Crystal, Symmetry, System, Functional, Result
YReB2, Pnma, (210) surface, r2SCAN meta-GGA, work function 3.9 eV
B2BaRu2, I4/mmm, -, anisotropic Eliashberg theory in PBEsol, superconducting temperature by anisotropic Eliashberg theory 5.1 K